DFT results

Task: estimate the r2SCAN on HSE06 geometries result for W on Hf's site next to interstitial O in monoclinic HfO2 (P21/c) (charge -1, spin 1/2, about C1 symmetry, nucleus: Hf with 7 O at 2.03 to 2.32 Å, 3.4 Å from the atom with the most spin, mean of 2 alike).
Answer: net spin on the atom (in its Voronoi cell) 0.002 electrons

Q: What does HSE06 give for a Ga–F defect pair (Ga_Si–Fᵢ) in 4H-silicon carbide (P6₃mc) (4H polytype, charge -1, spin 1/2, on the hexagonal site of Si, about C1 symmetry, nucleus: Si with 4 C at 1.83 to 1.89 Å, 1.83 Å from the atom with the most spin, mean of 2 alike) (remark: this charge is never the stable one)?
A: The net spin on the atom (in its Voronoi cell) is 0.011 electrons, the net s spin on the atom (in its PAW sphere) is -0.003 electrons, the net p spin on the atom (in its PAW sphere) is -0.007 electrons and the net d spin on the atom (in its PAW sphere) is 0.013 electrons.